Calculated properties

| Formula | Case | Theory | Mean screening shift of the Pd 3d5/2 core level [eV] |
|---|---|---|---|
| polarite (BiPbPd2) | element: Pd | r2SCAN | 0.72 |